r2SCAN+SOC predicts that the (100) facet of Ca1 P1 Zr1 (P4/nmm) (14.4 Å thin film) has a DOS within ~0.2 eV of E<sub>F</sub> of 0.543 states/eV per atom.

DFT (r2SCAN) predicts that a Te dopant on a Se site (next to 2 Pd and 1 Sn) in Pd1 Se4 Sn1 (C2/m) (on 1 of 24 sublattice sites) has a calculated occupied-unoccupied gap of 0.097 eV.

DFT (PBEsol) predicts that As1 Co1 P1 (P2<sub>1</sub>/c) has a reciprocal of the direction-averaged inverse hole effective mass of 0.459 m0 and an optical transition energy (median) of 2.748 eV.

HISS gives a neutral Ag-site vacancy in Ag2 Pd5 Te1 (I4mm) (calculated in a cell of 32 atoms) a DOS within ~0.4 eV of E<sub>F</sub> of 0.275 states/eV per atom.

DFT (r2SCAN) gives the (11-20) surface of HfAgZn (P-6m2) (11.3 Å film) a DOS within ~0.2 eV of E<sub>F</sub> of 0.834 states/eV per atom.

HSEsol predicts that the (10-10) surface of SrLa2Cu6 (P6/mmm) (6.4 Å film) has a DOS within ~0.2 eV of E<sub>F</sub> of 0.648 states/eV per atom.

PET-MAD-S 1.6 (machine-learned potential) predicts that Ge2 Se2 Sn1 Te1 (P3m1) has a formation enthalpy of -0.2 eV/atom.

DFT (PBEsol) gives Ag4 Co4 Cu3 Ru1 (Cm) a net magnetization of 0.6 μB per atom.